Computed values

| Compound | System | Method | Remark | Result |
|---|---|---|---|---|
| reaction Ni(Cp)* → Ni(cyclo[CCHCHCHCH])* + H* on Al-terminated Ni2Al3(10-11) | - | RPBE//rev-vdW-DF2 | - | energy barrier for the surface reaction from the adsorbed initial state 1.71 eV |
| surface reaction (CH3)3CNH2_ads → CH3C(CH2)(CH3)NH2_ads + H_ads on Mo(110) with 1.8 × 10¹⁴ cm⁻² of preadsorbed CH2CHCHCH2 | surface cell area 1.12 nm² | rev-vdW-DF2 | this method missed its lab check on clean surfaces' barriers; the layer has a lower arrangement that the search missed | energy barrier for the surface reaction from the adsorbed initial state 0.61 eV; difference in gas-referenced transition-state energy between the covered and clean surfaces (covered − clean) 0.16 eV |
| decomposition of Si2H6* to SiH3SiH2* + H* over Ni/Si-terminated NiSi(111) in the presence of coadsorbed CO (8.6 nm⁻²) | surface cell area 1.16 nm² | RPBE//rev-vdW-DF2 | the surface itself rearranges; the layer rearranges into a higher form than its reference, and a lower one may exist; the reactant is unbound in this method, so this means little | energy barrier for the surface reaction from the adsorbed initial state 1.54 eV |
| reaction Ir(EtCp)(CO)2* → Ir(EtCp)(CO)* + CO* on Ir(111) | - | rev-vdW-DF2 | this method missed its lab check; an adsorbate's ring lies on the surface, and has nearly left its metal | energy barrier for the surface reaction from the adsorbed initial state 0.19 eV |
| surface reaction CH3CH2OH_ads → CH3CH2O_ads + H_ads on Ru(0001) with 2.9 × 10¹⁴ cm⁻² of preadsorbed PF3 | surface cell area 1.02 nm² | rev-vdW-DF2 | this method missed its lab check on clean surfaces' barriers | energy barrier for the surface reaction from the adsorbed initial state 0.81 eV; activation barrier for the back reaction starting from separately adsorbed products 1.42 eV; difference in gas-referenced transition-state energy between the covered and clean surfaces (covered − clean) -0.08 eV |
| elementary step SiH4* → SiH3* + H* on tetragonal WSi2(112) (Si termination) with N(CH3)2 pre-adsorbed at 4.0 per nm² | surface cell area 1.24 nm² | RPBE//rev-vdW-DF2 | the reactant is unbound in this method, so this means little | energy barrier for the surface reaction from the adsorbed initial state 1.33 eV |
| reaction Ni(CH2CHCH2)(Cp)* → Ni(CH2CCH2)(Cp)* + H* on Ni-terminated δ-Ni2Si(100) (axes b < a < c) | - | rev-vdW-DF2 | this method missed its lab check; an adsorbate's ring lies on the surface, and has nearly left its metal; the barrier may be too low, as DFT didn't follow the whole path; DFT didn't follow the whole path | energy barrier for the surface reaction from the adsorbed initial state 1.51 eV |
| the reaction CH2NH2* → CH2* + NH2* on Al/Cu-terminated η2-CuAl(001) (axes b < c < a) | - | rev-vdW-DF2 | this method missed its lab check | energy barrier for the surface reaction from the adsorbed initial state 1.63 eV |
| elementary step Al(C2H5)3* → Al(C2H5)2* + C2H5* on the Al-terminated D0₂₃-ZrAl3(110) slab | - | optB88-vdW//rev-vdW-DF2 | the same calculation in rev-vdW-DF2 missed its lab check; it probably has a faster way to split; the saddle is mainly another motion than the bond's breaking; a reactant or product has no intact minimum; further bonds break past the saddle | energy barrier for the surface reaction from the adsorbed initial state 0.04 eV; transition-state energy relative to the gas-phase reactant -1.30 eV |
| the reaction Si3H8* → SiH3SiH2* + SiH3* on Co/Si-terminated CoSi(100) precovered with 3.4 CO per nm² | 1.17 nm² cell | RPBE//rev-vdW-DF2 | it may split as it lands; the barrier may be too low, as DFT didn't follow the whole path | energy barrier for the surface reaction from the adsorbed initial state 0.55 eV |
| elementary step *SiH2Br2 → *SiH2Br + *Br on the Si/Ti-terminated (131) facet of TiSi2 (C54 structure, a < b < c) | - | RPBE//rev-vdW-DF2 | an adsorbate has partly split; it probably has a faster way to split | energy barrier for the surface reaction from the adsorbed initial state 0.08 eV |
| the reaction SiH2F* → SiH2* + F* on Si-terminated HfSi(210) (axes b < c < a) | - | rev-vdW-DF2 | this method missed its lab check | energy barrier for the surface reaction from the adsorbed initial state 0.29 eV |
| surface dissociation step CH3CH2CCHCCHCH* + * → CH3CHCCHCCHCH* + H* on Co/Si-terminated CoSi2(110) | - | rev-vdW-DF2 | this method missed its lab check | energy barrier for the surface reaction from the adsorbed initial state 0.45 eV |
| the reaction Si2Cl6* → SiCl2SiCl3* + Cl* on Si-terminated tetragonal MoSi2(112) precovered with 3.0 (Cp) per nm² | 1.65 nm² cell | r²SCAN+rVV10//rev-vdW-DF2 | the same calculation in rev-vdW-DF2 missed its lab check on clean surfaces' barriers; the layer rearranges into a higher form than its reference, and a lower one may exist; the search may have missed a lower arrangement of the layer | energy barrier for the surface reaction from the adsorbed initial state 1.14 eV; transition-state energy relative to the gas-phase reactant 0.51 eV |
| splitting of surface-bound HCOOH into surface-bound COOH and H on the rhodium (211) surface already carrying 1.7 ethylcyclopentadienyl ligands per square nanometer | surface cell area 1.78 nm² | optB88-vdW//rev-vdW-DF2 | the same calculation in rev-vdW-DF2 missed its lab check on clean surfaces' barriers | energy barrier for the surface reaction from the adsorbed initial state 0.23 eV; activation barrier for the back reaction starting from separately adsorbed products 0.83 eV |
| the reaction SiH3CH3* → CH3* + SiH3* on Si-terminated IrSi(011) (axes b < a < c) precovered with 4.4 PF3 per nm² | 1.57 nm² cell | optB88-vdW//rev-vdW-DF2 | the same calculation in rev-vdW-DF2 missed its lab check on clean surfaces' barriers | energy barrier for the surface reaction from the adsorbed initial state 1.95 eV; transition-state energy relative to the gas-phase reactant 1.56 eV; difference in gas-referenced transition-state energy between the covered and clean surfaces (covered − clean) 0.36 eV |
| the reaction Al(C2H5)3* → Al(C2H5)2* + C2H5* on Al/Sc-terminated Al3Sc(111) precovered with 3.4 N(CH3)2 per nm² | 1.16 nm² cell | RPBE//rev-vdW-DF2 | the layer rearranges into a higher form than its reference, and a lower one may exist; the reactant is unbound in this method, so this means little | energy barrier for the surface reaction from the adsorbed initial state 2.41 eV |
| the reaction CH2CH* → C2H2* + H* on Al/Rh-terminated RhAl(110) precovered with 15.8 Al per nm² | 1.01 nm² cell | RPBE//rev-vdW-DF2 | the surface itself rearranges | energy barrier for the surface reaction from the adsorbed initial state 1.11 eV; activation barrier for the back reaction starting from separately adsorbed products 0.57 eV |
| CH3* → CH2* + H* on C-precovered, Al-terminated Al3Ti(110) (12.1 C/nm²) | surface cell area 1.4 nm² | r²SCAN+rVV10//rev-vdW-DF2 | the same calculation in rev-vdW-DF2 missed its lab check on clean surfaces' barriers; the surface itself rearranges; the layer rearranges into a lower form than its reference; the layer has a lower arrangement that the search missed; counts from the reactant's rearranged layer; the search may have missed a lower arrangement of the layer; may include a further rebuilding of the surface | energy barrier for the surface reaction from the adsorbed initial state 1.12 eV |
| reaction Al(N(CH3)2)Cl2* → Al(N(CH3)2)Cl* + Cl* on Al/Cu-terminated θ-CuAl2(101) | - | rev-vdW-DF2 | this method missed its lab check | energy barrier for the surface reaction from the adsorbed initial state 0.42 eV; transition-state energy relative to the gas-phase reactant -1.70 eV |
| SiH4* → SiH3* + H* on CsCl-type RuSi(110), Ru/Si termination, 6.2 CO per nm² precoverage | surface cell area 0.97 nm² | r²SCAN+rVV10//rev-vdW-DF2 | the same calculation in rev-vdW-DF2 missed its lab check on clean surfaces' barriers; it may split as it lands | energy barrier for the surface reaction from the adsorbed initial state 0.71 eV |
| cleavage of hydrogen from surface-bound CH3CCHCCH, with CH2CCHCCH and H both staying adsorbed, on NiAl(100) terminated by aluminum | - | rev-vdW-DF2 | this method missed its lab check | energy barrier for the surface reaction from the adsorbed initial state 0.89 eV |
| the reaction Al(acac)(CH3)* → Al(acac)* + CH3* on Pt(111) | acac: acetylacetonate | optB88-vdW//rev-vdW-DF2 | the same calculation in rev-vdW-DF2 missed its lab check | energy barrier for the surface reaction from the adsorbed initial state 0.09 eV |
| surface dissociation step AlH2(CH3)* + * → AlH(CH3)* + H* on Al/Ru-terminated RuAl(110) | - | RPBE//rev-vdW-DF2 | a bond is so stretched that an adsorbate may be little more than its pieces; the top lies below the separated reactants or products | energy barrier for the surface reaction from the adsorbed initial state 0.03 eV |
| the reaction Mo((CH3)3CN)2(NH2)* → Mo((CH3)3CN)2* + NH2* on Mo/N-terminated β-Mo2N(001) | - | RPBE//rev-vdW-DF2 | the program warned about an electronic state | energy barrier for the surface reaction from the adsorbed initial state 0.48 eV |
| decomposition of surface-bound CH3C(CH2)O to surface-bound CH3C(CH)O and hydrogen adatom on W(110) | - | rev-vdW-DF2 | this method missed its lab check | energy barrier for the surface reaction from the adsorbed initial state 0.41 eV |
| the reaction Al(acac)(CH3)2* → Al(CH3)2* + acac* on Co(0001) | acac: acetylacetonate | optB88-vdW//rev-vdW-DF2 | the same calculation in rev-vdW-DF2 missed its lab check; a lower path, on which other bonds change too, may exist; only an estimate, as no saddle converged; further bonds break past the saddle | energy barrier for the surface reaction from the adsorbed initial state 1.44 eV; transition-state energy relative to the gas-phase reactant 0.16 eV |
| the reaction Al(C2H5)3* → Al(C2H5)2* + C2H5* on Al-terminated Al3Ta(110) precovered with 7.2 Cl per nm² | 1.4 nm² cell | r²SCAN+rVV10//rev-vdW-DF2 | the same calculation in rev-vdW-DF2 missed its lab check on clean surfaces' barriers; the surface itself rearranges; the layer rearranges into a lower form than its reference; the barrier may be far too high, as the path may not begin at the reactant's lowest pose; counts from the reactant's rearranged layer; the top may be too high, as its layer is in a higher form than the reactant's; may include a further rebuilding of the surface | energy barrier for the surface reaction from the adsorbed initial state 0.72 eV |
| the reaction Si3H8* → SiH3SiH2* + SiH3* on Si-terminated NbSi2(10-12) precovered with 7.8 CH3O per nm² | 1.53 nm² cell | optB88-vdW//rev-vdW-DF2 | the same calculation in rev-vdW-DF2 missed its lab check on clean surfaces' barriers; the surface itself rearranges; an adsorbed state may be short-lived; it may split as it lands; only an estimate, as no saddle converged | energy barrier for the surface reaction from the adsorbed initial state 2.58 eV |
| cleavage of hydrogen from surface-bound SiHF2, with SiF2 and H both staying adsorbed, on Mo5Si3(110) terminated by silicon | - | r²SCAN+rVV10//rev-vdW-DF2 | the same calculation in rev-vdW-DF2 missed its lab check | energy barrier for the surface reaction from the adsorbed initial state 0.86 eV |